Calculated properties

romarchite (SnO) / vdW-DF-cx / DOS within ~0.4 eV of E<sub>F</sub> 0.051 states/eV per atom
Heusler AlFe<sub>2</sub>Ti, (110) surface, d<sub>slab</sub> = 6.1 Å / r2SCAN (remark: doubtful) / highest spin moment of any atom 2.508 μ_B